{"compound": "Nb2WV2C5", "space_group": "R-3m", "system": "+1% biaxial strain in the (0001) plane", "method": "PET-OMAD-S (machine-learned potential)", "volume [Å³ per atom]": 10.1}
{"compound": "SnSi6C7", "space_group": "R3m", "system": "+3% uniaxial strain along [11-20]", "method": "r2SCAN", "hole mass (harmonic mean over directions) [m_e]": 0.594}
{"compound": "FeCo", "space_group": "R-3m", "method": "PET-OMat-S (machine-learned potential)", "energy relative to the Cmmm structure [meV/atom]": 72.59}
{"compound": "MnK6Te4", "space_group": "P63mc", "system": "spins ferromagnetic", "method": "PBE", "remark": "doubtful: it includes the strain energy of another functional's geometry", "formation energy [eV per atom]": -0.91}
{"compound": "Ga4TeSeS2", "space_group": "P3m1", "method": "PBE+D3(BJ)", "formation energy [eV per atom]": -0.54}
{"compound": "B2PN", "system": "sheet, +0.8% uniaxial strain along a shortest lattice vector", "method": "PBEsol", "electron affinity [eV]": 3.26}
{"compound": "MnCoS", "space_group": "F-43m", "system": "at 3 GPa", "method": "PBEsol", "lattice constant a [Å]": 5.314, "density [g/cm³]": 6.459, "mean distance to the nearest neighbour [Å]": 2.301, "shortest distance from Mn to its first shell of neighbours [Å]": 2.301, "longest distance from Mn to its first shell of neighbours [Å]": 2.301, "change in volume [%]": -1.758}
{"compound": "AgIr4Zr", "space_group": "F-43m", "method": "AM05", "volume [Å³ per atom]": 16.1}
{"compound": "MoWSe4", "space_group": "P-6m2", "system": "+1.2% biaxial strain in the (0001) plane", "method": "LDA", "remark": "without LO-TO splitting", "highest zone-center phonon frequency [cm⁻¹]": 346}
{"compound": "Nb6CN2", "space_group": "P312", "method": "PBEsol", "volume [Å³ per atom]": 13.3}
{"compound": "SnSi7", "space_group": "R3m", "system": "-2% biaxial strain in the (0001) plane", "method": "PBE", "volume [Å³ per atom]": 21.5}
{"compound": "AlBNP", "space_group": "P-6m2", "method": "optB88-vdW", "calculated smallest direct gap [eV]": 0.927}
{"compound": "AlGa3PAs3", "space_group": "Cm", "system": "+2.4% biaxial strain in the (010) plane", "method": "PBEsol", "hole mass (harmonic mean over directions) [m_e]": 0.114, "energy relative to the unstrained cell [meV/atom]": 11.85, "mean in-plane stress, positive in tension [GPa]": 3.590}
{"compound": "Mo4SSe5Te2", "space_group": "P3m1", "system": "+1.6% biaxial strain in the (0001) plane", "method": "WC", "remark": "doubtful: the gap is so narrow that the bands may be inverted", "hole mass (harmonic mean over directions) [m_e]": 0.805}
{"compound": "cubic perovskite TiBaO3", "system": "-1.2% biaxial strain in the (001) plane", "method": "r2SCAN", "remark": "doubtful", "hole mass (harmonic mean over directions) [m_e]": 1.198}
{"compound": "Hg2SSe", "space_group": "Amm2", "system": "at 1 GPa", "method": "LDA", "density of states within about 0.2 eV of the Fermi level [states/eV per atom]": 0.419, "mean Fermi velocity [10⁵ m/s]": 5.525}
{"compound": "GaInZnTe4", "space_group": "C2", "method": "PBEsol", "remark": "doubtful: it relaxed to a cell whose proportions differ from the given one's by over 8%", "elastic constant C13 [GPa]": 22.32, "elastic constant C33 [GPa]": 46.05, "elastic constant C44 [GPa]": 22.49, "Poisson's ratio (Hill average)": 0.259, "longitudinal speed of sound in a polycrystal [km/s]": 3.150, "transverse speed of sound in a polycrystal [km/s]": 1.796}
{"compound": "KBaCrO3", "space_group": "Cmce", "method": "PBE+U", "formation energy [eV per atom]": -2.27}
{"compound": "VS", "space_group": "Cmcm", "system": "on the lattice of VSe", "method": "PBE+D3(BJ)-ATM", "net magnetic moment [μB per atom]": 0.00}
{"compound": "TaNO", "space_group": "C2/m", "system": "+1.6% uniaxial strain along [100], other dimensions held", "method": "RPBE", "remark": "doubtful", "mean electron effective mass [electron masses]": 0.83}
{"compound": "YAg2P2", "space_group": "I4/mmm", "method": "PBE", "density [g/cm³]": 6.493, "mean distance to the nearest neighbour [Å]": 2.631, "lattice constant a [Å]": 3.941, "lattice constant c [Å]": 12.07, "mean distance from the Ag site to its 4 nearest neighbours [Å]": 2.690}
{"compound": "SrMg", "space_group": "Pm-3m", "system": "at 1 GPa", "method": "LDA", "volume [Å³ per atom]": 32.2}
{"compound": "ZrHfO4", "space_group": "I41/a", "method": "SevenNet-0 (machine-learned potential)", "volume [Å³ per atom]": 11.5}
{"compound": "Mo2WZrSe2Te6", "space_group": "Pm", "system": "at 4 GPa", "method": "r2SCAN+rVV10", "volume [Å³ per atom]": 23.6}